Calculated properties

When tetragonal BeSbAs [P4_12_12] is calculated with r²SCAN, the total magnetic moment per atom is 0.00 μB per atom.
We ran r²SCAN on trigonal Po2Te [P-3m1] and found that its total magnetic moment per atom is 0.00 μB per atom.